With r2SCAN, we obtain for the (001) surface of rock-salt SrS (space group Fm-3m) (11.8 Å film) a conduction band minimum below the vacuum level of 1.89 eV. With rev-vdW-DF2, we obtain for a sheet of SnPtS4 (space group P2/m) (2 layers) an ionization energy of 6.32 eV. With PBE, we obtain for Mg6SiGe2 (space group Immm) (remark: doubtful: it includes the strain energy of another functional's geometry) a heat of formation of -0.22 eV/atom. With r2SCAN, we obtain for the (010) surface of Y2Sc3AlN6 (space group C2/m) (14.6 Å film) a conduction band minimum below the vacuum level of 2.08 eV. With PBEsol, we obtain for tetragonal Lu1 Os2 Si2(100) surface (space group I4/mmm) (4.1 Å film) a work function φ of 4.65 eV. Calculations on the (110) surface of SnSeS (space group Imma) (13.3 Å film) with r2SCAN yield a surface energy σ of 0.33 J/m2. Calculations on tetragonal Hf1 N2 Ti1 (space group P4/mmm) with WC yield a DOS near EF (about ±0.4 eV) of 0.408 states/eV per atom. Calculations on monoclinic Pt1 S2 Se4 Sn2 (space group Cm) with PBE+D3(BJ) yield a cell length a of 13.02 angstrom, a b-axis lattice constant of 3.757 angstrom, a lattice constant c of 8.586 angstrom, a density of 6.552 g/cm^3, a mean nearest-neighbour distance of 2.551 angstrom and a β (conventional cell) of 101.3 degrees.